| Crystal | System | Method | Remark | Mean length of the stretching bonds [Å] | Cartesian force constant between the bond's two atoms (along the bond) [eV/Å²] |
|---|---|---|---|---|---|
| hydroxylated α-cristobalite SiO2(101) (single silanols, 4.9 OH/nm²) | band of the symmetric Ga-C stretch of CH3 bonded to Ga (mixed with the Ga-O stretch of O bonded to Ga and Si; motion of the slab's own bonds; 2 modes per cell) at the reacting site after the step O-SiMe3* + GaMe3 → O-GaMe2* + SiMe4 (earlier: SiMe3(NMe2) binds at O-H and loses NMe2 as HNMe2), 1.6 nm² surface cell | r2SCAN+rVV10 | the product may have lower forms | 1.947 | 12.8 |